We ran HSE06+SOC on p-type carriers in monoclinic Zn2(BO3)(OH) (space group P21) and found that its largest ratio of power factor to scattering time at 300 K is 24 ×10¹⁰ W/(m K² s), its largest ratio of power factor to scattering time at 600 K is 36 ×10¹⁰ W/(m K² s) and its largest ratio of power factor to scattering time at 900 K is 38 ×10¹⁰ W/(m K² s).
When negative charge carriers (e⁻) in ilmenite-type TlSbO3 is calculated with r2SCAN+SOC, the largest ratio of power factor to scattering time at 300 K is 12 ×10¹⁰ W/(m K² s), the largest ratio of power factor to scattering time at 600 K is 29 ×10¹⁰ W/(m K² s) and the largest ratio of power factor to scattering time at 900 K is 51 ×10¹⁰ W/(m K² s).
When electrons in Zn3In2F8 (space group C2/m) is calculated with r2SCAN+SOC, the largest ratio of power factor to scattering time at 300 K is 15 ×10¹⁰ W/(m K² s), the largest ratio of power factor to scattering time at 600 K is 39 ×10¹⁰ W/(m K² s) and the largest ratio of power factor to scattering time at 900 K is 63 ×10¹⁰ W/(m K² s).
We ran r2SCAN+SOC on electrons in SrPt4P6 (space group C2/c) (remark: The undoped crystal's own electrons and holes change the coefficient by 10 μV/K or more up to 10¹⁸ per cm³ at 600 K and up to 10¹⁹ at 900 K, and the second set's often at heavier doping and lower temperature too. Those values hang on the gap, and on giving electrons and holes the same relaxation time. r2SCAN usually makes a gap too narrow. HSE06 gives these bands a gap of 0.84 eV) and found that its maximum power factor divided by relaxation time at 300 K with a Seebeck coefficient magnitude of at least 100 μV/K is 5.5 ×10¹⁰ W/(m K² s) and its maximum power factor divided by relaxation time at 600 K with a Seebeck coefficient magnitude of at least 100 μV/K is 18 ×10¹⁰ W/(m K² s).
We ran HSE06+SOC on p-type carriers in tetragonal Al2CS (space group P-4m2) and found that its largest ratio of power factor to scattering time at 300 K is 24 ×10¹⁰ W/(m K² s), its largest ratio of power factor to scattering time at 600 K is 84 ×10¹⁰ W/(m K² s) and its largest ratio of power factor to scattering time at 900 K is 140 ×10¹⁰ W/(m K² s).
We ran r2SCAN+SOC on negative charge carriers (e⁻) in tetragonal SrCuNb2O6F (space group I-4m2) (remark: The undoped crystal's own electrons and holes change the coefficient by 10 μV/K or more up to 10¹⁹ per cm³ at 300 K, up to 10²⁰ at 600 K and up to 10²⁰ at 900 K, and the second set's often at heavier doping and lower temperature too. Those values hang on the gap, and on giving electrons and holes the same relaxation time. r2SCAN usually makes a gap too narrow. HSE06 gives these bands a gap of 1.28 eV) and found that its largest ratio of power factor to scattering time at 300 K is 11 ×10¹⁰ W/(m K² s), its largest ratio of power factor to scattering time at 600 K is 21 ×10¹⁰ W/(m K² s) and its largest ratio of power factor to scattering time at 900 K is 29 ×10¹⁰ W/(m K² s).
When p-type carriers in monoclinic C8H16Au2N8Zn (space group C2/m) is calculated with HSE06+SOC, the largest ratio of power factor to scattering time at 300 K is 28 ×10¹⁰ W/(m K² s), the largest ratio of power factor to scattering time at 600 K is 41 ×10¹⁰ W/(m K² s) and the largest ratio of power factor to scattering time at 900 K is 50 ×10¹⁰ W/(m K² s).
We ran HSE06+SOC on negative charge carriers (e⁻) in rhombohedral SrAg6F8 (space group R-3) and found that its largest ratio of power factor to scattering time at 300 K is 3.3 ×10¹⁰ W/(m K² s), its largest ratio of power factor to scattering time at 600 K is 9.0 ×10¹⁰ W/(m K² s) and its largest ratio of power factor to scattering time at 900 K is 16 ×10¹⁰ W/(m K² s).
When holes in InGa7Sb8 (space group F-43m) is calculated with HSE06+SOC, the largest ratio of power factor to scattering time at 300 K is 4.2 ×10¹⁰ W/(m K² s), the largest ratio of power factor to scattering time at 600 K is 14 ×10¹⁰ W/(m K² s) and the largest ratio of power factor to scattering time at 900 K is 28 ×10¹⁰ W/(m K² s).
We ran r2SCAN+SOC on p-type carriers in monoclinic Cu2Al2SeS3 (space group C2) and found that its largest ratio of power factor to scattering time at 300 K is 10 ×10¹⁰ W/(m K² s), its largest ratio of power factor to scattering time at 600 K is 31 ×10¹⁰ W/(m K² s) and its largest ratio of power factor to scattering time at 900 K is 44 ×10¹⁰ W/(m K² s).
We ran r2SCAN+SOC on electrons in CaZrO3 (space group R3c) and found that its largest ratio of power factor to scattering time at 300 K is 13 ×10¹⁰ W/(m K² s), its largest ratio of power factor to scattering time at 600 K is 40 ×10¹⁰ W/(m K² s) and its largest ratio of power factor to scattering time at 900 K is 57 ×10¹⁰ W/(m K² s).
We ran HSE06+SOC on holes in YTeO3(NO3) (space group Cmce) and found that its largest ratio of power factor to scattering time at 300 K is 5.7 ×10¹⁰ W/(m K² s), its largest ratio of power factor to scattering time at 600 K is 8.4 ×10¹⁰ W/(m K² s) and its largest ratio of power factor to scattering time at 900 K is 9.0 ×10¹⁰ W/(m K² s).
We ran r2SCAN+SOC on negative charge carriers (e⁻) in rhombohedral Cd4TeSe3 (space group R3m) (remark: The undoped crystal's own electrons and holes change the coefficient by 10 μV/K or more up to 10¹⁸ per cm³ at 600 K and up to 10¹⁹ at 900 K, and the second set's often at heavier doping and lower temperature too. Those values hang on the gap, and on giving electrons and holes the same relaxation time. r2SCAN usually makes a gap too narrow. HSE06 gives these bands a gap of 0.63 eV) and found that its largest ratio of power factor to scattering time at 300 K is 1.1 ×10¹⁰ W/(m K² s), its largest ratio of power factor to scattering time at 600 K is 3.1 ×10¹⁰ W/(m K² s) and its largest ratio of power factor to scattering time at 900 K is 5.7 ×10¹⁰ W/(m K² s).
When p-type carriers in orthorhombic BaSn (space group Cmcm) is calculated with HSE06+SOC, the largest ratio of power factor to scattering time at 300 K is 0.63 ×10¹⁰ W/(m K² s), the largest ratio of power factor to scattering time at 600 K is 0.95 ×10¹⁰ W/(m K² s) and the largest ratio of power factor to scattering time at 900 K is 0.82 ×10¹⁰ W/(m K² s).
We ran r2SCAN+SOC on electrons in BiCd2O2(AsO4) (space group Cmc21) and found that its largest ratio of power factor to scattering time at 300 K is 11 ×10¹⁰ W/(m K² s), its largest ratio of power factor to scattering time at 600 K is 21 ×10¹⁰ W/(m K² s) and its largest ratio of power factor to scattering time at 900 K is 29 ×10¹⁰ W/(m K² s).
We ran HSE06+SOC on negative charge carriers (e⁻) in tetragonal Zn2GeS4 (space group I-42m) and found that its largest ratio of power factor to scattering time at 300 K is 9.7 ×10¹⁰ W/(m K² s), its largest ratio of power factor to scattering time at 600 K is 27 ×10¹⁰ W/(m K² s) and its largest ratio of power factor to scattering time at 900 K is 41 ×10¹⁰ W/(m K² s).
When p-type carriers in rhombohedral NaScS2 (space group R-3m) is calculated with r2SCAN+SOC, the largest ratio of power factor to scattering time at 300 K is 11 ×10¹⁰ W/(m K² s), the largest ratio of power factor to scattering time at 600 K is 28 ×10¹⁰ W/(m K² s) and the largest ratio of power factor to scattering time at 900 K is 47 ×10¹⁰ W/(m K² s).
We ran HSE06+SOC on negative charge carriers (e⁻) in hexagonal CaZnGe (space group P63/mmc) and found that its largest ratio of power factor to scattering time at 300 K is 32 ×10¹⁰ W/(m K² s), its largest ratio of power factor to scattering time at 600 K is 89 ×10¹⁰ W/(m K² s) and its largest ratio of power factor to scattering time at 900 K is 120 ×10¹⁰ W/(m K² s).
When holes in NbAs (space group I41md) is calculated with HSE06+SOC, the largest ratio of power factor to scattering time at 300 K is 15 ×10¹⁰ W/(m K² s), the largest ratio of power factor to scattering time at 600 K is 31 ×10¹⁰ W/(m K² s) and the largest ratio of power factor to scattering time at 900 K is 43 ×10¹⁰ W/(m K² s).
When electrons in Ba(BF4)F (space group Pmn21) is calculated with r2SCAN+SOC, the maximum power factor divided by relaxation time at 300 K with a Seebeck coefficient magnitude of at least 100 μV/K is 3.2 ×10¹⁰ W/(m K² s), the maximum power factor divided by relaxation time at 600 K with a Seebeck coefficient magnitude of at least 100 μV/K is 8.7 ×10¹⁰ W/(m K² s) and the maximum power factor divided by relaxation time at 900 K with a Seebeck coefficient magnitude of at least 100 μV/K is 19 ×10¹⁰ W/(m K² s).
We ran HSE06+SOC on p-type carriers in trigonal CdZnSeS (space group P3m1) and found that its largest ratio of power factor to scattering time at 300 K is 5.7 ×10¹⁰ W/(m K² s), its largest ratio of power factor to scattering time at 600 K is 20 ×10¹⁰ W/(m K² s) and its largest ratio of power factor to scattering time at 900 K is 41 ×10¹⁰ W/(m K² s).
When negative charge carriers (e⁻) in hexagonal Ba3Nb6Si4O26 (space group P-62m) is calculated with r2SCAN+SOC, the largest ratio of power factor to scattering time at 300 K is 14 ×10¹⁰ W/(m K² s), the largest ratio of power factor to scattering time at 600 K is 22 ×10¹⁰ W/(m K² s) and the largest ratio of power factor to scattering time at 900 K is 32 ×10¹⁰ W/(m K² s).
When negative charge carriers (e⁻) in monoclinic hexaindium heptasulfide (space group P21/m) is calculated with HSE06+SOC, the largest ratio of power factor to scattering time at 300 K is 6.3 ×10¹⁰ W/(m K² s), the largest ratio of power factor to scattering time at 600 K is 18 ×10¹⁰ W/(m K² s) and the largest ratio of power factor to scattering time at 900 K is 30 ×10¹⁰ W/(m K² s).
We ran HSE06+SOC on negative charge carriers (e⁻) in tetragonal Li4UO5 (space group I4/m) (remark: The electrons are so heavy that they may hop rather than move in bands, which the calculation assumes) and found that its largest ratio of power factor to scattering time at 300 K is 8.0 ×10¹⁰ W/(m K² s), its largest ratio of power factor to scattering time at 600 K is 6.6 ×10¹⁰ W/(m K² s) and its largest ratio of power factor to scattering time at 900 K is 7.4 ×10¹⁰ W/(m K² s).
When negative charge carriers (e⁻) in monoclinic Na4Ti5O12 (space group C2/m) is calculated with r2SCAN+SOC (remark: The electrons are so heavy that they may hop rather than move in bands, which the calculation assumes), the largest ratio of power factor to scattering time at 300 K is 13 ×10¹⁰ W/(m K² s), the largest ratio of power factor to scattering time at 600 K is 22 ×10¹⁰ W/(m K² s) and the largest ratio of power factor to scattering time at 900 K is 25 ×10¹⁰ W/(m K² s).
When electrons in Na2PdSe2 (space group Cmc21) is calculated with r2SCAN+SOC (remark: The undoped crystal's own electrons and holes change the coefficient by 10 μV/K or more up to 10¹⁹ per cm³ at 900 K, and the second set's often at heavier doping and lower temperature too. Those values hang on the gap, and on giving electrons and holes the same relaxation time. r2SCAN usually makes a gap too narrow. HSE06 gives these bands a gap of 1.54 eV), the largest ratio of power factor to scattering time at 300 K is 17 ×10¹⁰ W/(m K² s), the largest ratio of power factor to scattering time at 600 K is 41 ×10¹⁰ W/(m K² s) and the largest ratio of power factor to scattering time at 900 K is 69 ×10¹⁰ W/(m K² s).
When p-type carriers in monoclinic Y2ZnTiO6 (space group P21/c) is calculated with r2SCAN+SOC, the largest ratio of power factor to scattering time at 300 K is 33 ×10¹⁰ W/(m K² s), the largest ratio of power factor to scattering time at 600 K is 41 ×10¹⁰ W/(m K² s) and the largest ratio of power factor to scattering time at 900 K is 43 ×10¹⁰ W/(m K² s).
When negative charge carriers (e⁻) in cotunnite hafnium dioxide is calculated with r2SCAN+SOC, the largest ratio of power factor to scattering time at 300 K is 4.7 ×10¹⁰ W/(m K² s), the largest ratio of power factor to scattering time at 600 K is 12 ×10¹⁰ W/(m K² s) and the largest ratio of power factor to scattering time at 900 K is 21 ×10¹⁰ W/(m K² s).
We ran r2SCAN+SOC on negative charge carriers (e⁻) in rhombohedral As2Te2Se (space group R-3m) (remark: The undoped crystal's own electrons and holes change the coefficient by 10 μV/K or more up to 10¹⁸ per cm³ at 600 K and up to 10¹⁹ at 900 K, and the second set's often at heavier doping and lower temperature too. Those values hang on the gap, and on giving electrons and holes the same relaxation time. r2SCAN usually makes a gap too narrow. HSE06 gives these bands a gap of 0.62 eV) and found that its maximum power factor divided by relaxation time at 300 K with a Seebeck coefficient magnitude of at least 100 μV/K is 7.6 ×10¹⁰ W/(m K² s).
We ran HSE06+SOC on negative charge carriers (e⁻) in tetragonal SrCuSF (space group P4/nmm) and found that its largest ratio of power factor to scattering time at 300 K is 2.4 ×10¹⁰ W/(m K² s), its largest ratio of power factor to scattering time at 600 K is 6.6 ×10¹⁰ W/(m K² s) and its largest ratio of power factor to scattering time at 900 K is 11 ×10¹⁰ W/(m K² s).
When electrons in Sr2P2Se6 (space group P21/c) is calculated with r2SCAN+SOC, the largest ratio of power factor to scattering time at 300 K is 13 ×10¹⁰ W/(m K² s), the largest ratio of power factor to scattering time at 600 K is 26 ×10¹⁰ W/(m K² s) and the largest ratio of power factor to scattering time at 900 K is 30 ×10¹⁰ W/(m K² s).
We ran r2SCAN+SOC on negative charge carriers (e⁻) in hexagonal SmPdAs (space group P63mc) (remark: The undoped crystal's own electrons and holes change the coefficient by 10 μV/K or more up to 10²¹ per cm³ at 300 K, up to 10²¹ at 600 K and up to 10²¹ at 900 K, and the second set's often at heavier doping and lower temperature too. Those values hang on the overlap, and on giving electrons and holes the same relaxation time. r2SCAN can close a real gap. In the DFT code and without spin-orbit coupling, HSE06 gives these bands no gap) and found that its largest ratio of power factor to scattering time at 300 K is 7.9 ×10¹⁰ W/(m K² s), its largest ratio of power factor to scattering time at 600 K is 19 ×10¹⁰ W/(m K² s) and its largest ratio of power factor to scattering time at 900 K is 18 ×10¹⁰ W/(m K² s).